Calculated properties

| Formula | Symmetry | Case | Method | Frequency ω at which the normalized cumulative κL of 100 nm grains reaches 50% [cm⁻¹] | Frequency ω at which the normalized cumulative κL of 100 nm grains reaches 90% [cm⁻¹] |
|---|---|---|---|---|---|
| ZnFeP2O8 | P21/m | absolute temperature 600 K | r2SCAN+U | 62 | 215 |
| AgZn2GaTe4 | I-42m | at 300 K | r2SCAN+rVV10 | 39 | 94 |
| UMoO5 | Pcca | at 300 K | r2SCAN+U | 87 | 326 |
| BaMn2FeSi2O9 | C2 | at 300 K | r2SCAN+U | 82 | 490 |
| Ni2La2O5 | C2/c | absolute temperature 300 K | r2SCAN+U | 61 | 260 |
| T′-CuNd2O4 | - | absolute temperature 600 K | r2SCAN | 113 | 434 |
| InSbTe2 | R3m | absolute temperature 300 K | r2SCAN+rVV10 | 35 | 109 |
| alpha-NaAlO2 | R-3m | at 300 K | r2SCAN | 230 | 441 |
| TiPdF6 | R-3 | absolute temperature 300 K | r2SCAN | 57 | 153 |
| NdB3O6 | C2/c | at 600 K | r2SCAN | 147 | 833 |
| LaRbS2 | R-3m | absolute temperature 300 K | r2SCAN+rVV10 | 60 | 116 |
| ZnNaAs | P4/nmm | absolute temperature 300 K | r2SCAN | 72 | 157 |